Simulation summary

Formula  Space group  System  Method  Remark  Result
AlNbCl<sub>8</sub>  C2/m  -  r²SCAN+rVV10  -  elastic shear modulus 6 GPa; tensile modulus 14 GPa
Cs<sub>2</sub>RbTh<sub>6</sub>Ga<sub>14</sub>  P6/mmm  -  r²SCAN+rVV10  -  magnetization M 0.00 μB/atom
HgTe<sub>4</sub>  P3<sub>1</sub>21  -  DFT-HSE06  -  calculated band-gap energy 1.17 eV
TiAl12  R-3  (0001) surface  RPBE  -  ΔE_N (RPBE) -1.08 eV
BaBe2As2  I4/mmm  temperature: 300  Boltzmann equation in PET-MAD, on a structure that the potential relaxed and DFT didn't  -  mean lattice thermal conductivity κ<sub>L</sub> at room temperature (BTE, machine learning potential) 6.95 W/mK; κ<sub>ph</sub> at room temperature along the most thermally conductive direction, from the BTE using a machine learning potential (MLP) 8.60 W/mK; LTC in the most thermally resistive direction at room temperature from the phonon Boltzmann equation with MLIP force constants 3.65 W/mK; κ<sub>ph</sub> anisotropy ratio (max/min, 300 K, MLFF + BTE) 2.36; average isotopically pure lattice thermal conductivity at room temperature (BTE, machine-learning potential) 6.98 W/mK; average fractional linewidth Γ/ω at room temperature from the phonon BTE with an ML potential 1.36 %
ZnIn<sub>14</sub>TcO<sub>24</sub>  P-1  -  DFT-r2SCAN  the magnetic order is undecided  max. atomic moment 1.78 μ_B; μ<sub>0M</sub> 0.07 T; min(E<sub>non</sub>-FM) − E<sub>FM</sub> 0.0 meV per magnetic atom
Cs<sub>3</sub>K<sub>2</sub>Mg<sub>4</sub>F<sub>13</sub>  I4/mmm  -  r²SCAN+rVV10  -  calculated band-gap energy 7.28 eV
Li<sub>3</sub>Sr<sub>3</sub>MgGa<sub>5</sub>Al<sub>8</sub>N<sub>16</sub>  P1  -  DFT-HSE06  -  calculated band-gap energy 3.31 eV